{"formula": "HfNbSnS6", "sg": "P312", "xc": "HSE06+D3(BJ)", "calculated band gap [eV]": 0.00}
{"formula": "Al4PN3", "sg": "Pm-3m", "xc": "PBEsol", "calculated band gap [eV]": 0.66}
{"formula": "ZrVCu2Ga4", "sg": "P4mm", "xc": "r2SCAN", "calculated band gap [eV]": 0.00}
{"formula": "Ba2Rh", "sg": "P-3m1", "case": "(11-20) surface, 6.6 Å film", "xc": "HSE06", "calculated band gap [eV]": 0.00}